intermetallic Cr₂NiCu (space group P4/mmm, #123), lattice fixed to that of Cr₂PtCu; PBEsol+DMFT; highest long-lived on-site d-electron moment in the paramagnetic (PM) phase: 3.688 μ_B; largest instantaneous d-electron local moment: 3.900 μ_B
YFeO₃ (yttrium orthoferrite) (space group Imma, #74); PBEsol+DMFT; highest long-lived on-site d-electron moment in the paramagnetic (PM) phase: 4.648 μ_B; largest instantaneous d-electron local moment: 4.679 μ_B
LuMn₂B₆ (lutetium manganese boride) (space group Immm, #71); PBEsol+DMFT; highest long-lived on-site d-electron moment in the paramagnetic (PM) phase: 0.619 μ_B; largest instantaneous d-electron local moment: 1.970 μ_B; quasiparticle mass renormalization: 1.747
intermetallic SnPtNi₆ (space group P4/mmm, #123); PBEsol+DMFT; highest long-lived on-site d-electron moment in the paramagnetic (PM) phase: 0.361 μ_B; largest instantaneous d-electron local moment: 1.059 μ_B; quasiparticle mass renormalization: 1.928
intermetallic MgMnPd₆ (space group I4mm, #107); PBEsol+DMFT; highest long-lived on-site d-electron moment in the paramagnetic (PM) phase: 4.157 μ_B; largest instantaneous d-electron local moment: 4.231 μ_B
MoIr3 (space group P63/mmc); PBEsol+DMFT; highest long-lived on-site d-electron moment in the paramagnetic (PM) phase: 0.078 μ_B; largest instantaneous d-electron local moment: 1.758 μ_B; quasiparticle mass renormalization: 1.036
intermetallic Ir₅CoAl₄ (space group P4/mmm, #123), -0.5% isotropic strain within the (001) plane; PBEsol+DMFT; highest long-lived on-site d-electron moment in the paramagnetic (PM) phase: 1.834 μ_B; largest instantaneous d-electron local moment: 2.024 μ_B
NiSb₂O₆ (nickel antimonate) (space group Cmmm, #65); PBEsol+DMFT; highest long-lived on-site d-electron moment in the paramagnetic (PM) phase: 1.858 μ_B; largest instantaneous d-electron local moment: 1.898 μ_B
intermetallic LiVRhTl (space group F4̄3m, #216); PBEsol+DMFT; highest long-lived on-site d-electron moment in the paramagnetic (PM) phase: 0.320 μ_B; largest instantaneous d-electron local moment: 2.130 μ_B
intermetallic Co₄Mn₃ (space group R3̄m, #166); PBEsol+DMFT; highest long-lived on-site d-electron moment in the paramagnetic (PM) phase: 0.752 μ_B; largest instantaneous d-electron local moment: 2.175 μ_B; quasiparticle mass renormalization: 1.707
Fe6GaGe (space group P-6m2), -2% biaxial strain in the (0001) plane; PBEsol+DMFT; highest long-lived on-site d-electron moment in the paramagnetic (PM) phase: 1.540 μ_B; largest instantaneous d-electron local moment: 2.216 μ_B; quasiparticle mass renormalization: 3.907
Ba4CuO5 (space group I4/m), on the lattice of Ca4CuO5; PBEsol+DMFT; highest long-lived on-site d-electron moment in the paramagnetic (PM) phase: 0.825 μ_B; largest instantaneous d-electron local moment: 0.925 μ_B
intermetallic Os₄FeGa₅ (space group P4/mmm, #123), +1.6% biaxial strain parallel to (110), zero out-of-plane strain; PBEsol+DMFT; highest long-lived on-site d-electron moment in the paramagnetic (PM) phase: 1.136 μ_B; largest instantaneous d-electron local moment: 2.018 μ_B; quasiparticle mass renormalization: 1.541
NiWSe4 (space group P2/c); PBEsol+DMFT; highest long-lived on-site d-electron moment in the paramagnetic (PM) phase: 0.197 μ_B; largest instantaneous d-electron local moment: 1.084 μ_B; quasiparticle mass renormalization: 1.174
CaMn7O12 (space group Im-3); PBEsol+DMFT (remark: not the ground state); highest long-lived on-site d-electron moment in the paramagnetic (PM) phase: 3.952 μ_B; largest instantaneous d-electron local moment: 4.032 μ_B
Mn₃HgS₄ (manganese mercury sulfide) (space group Pmm2, #25); PBEsol+DMFT (remark: not the ground state); highest long-lived on-site d-electron moment in the paramagnetic (PM) phase: 4.800 μ_B; largest instantaneous d-electron local moment: 4.821 μ_B